Calculated properties

Compound & Space group & Theory & Result \\
\hline
Sc10Zr5Ru10Ag9Ga & I4 & PBEsol & net moment 0.0 μB/atom \\
B$_{3}$As$_{2}$P & Cc, monoclinic & HSE06+D3 & net moment 0.0 μB/atom \\
MgRu2OsGeSi3 & P-1 & r2SCAN & energy of formation -0.5 eV/atom \\
Ba$_{4}$SnAs$_{4}$ & P4$_{2}$/nmc, tetragonal & G0W0@r2SCAN (with r2SCAN's spin-orbit coupling added) & calculated least direct gap by G0W0 with spin-orbit coupling 1.02 eV; calculated excess of the least direct gap over the band gap by G0W0 with spin-orbit coupling 0.00 eV \\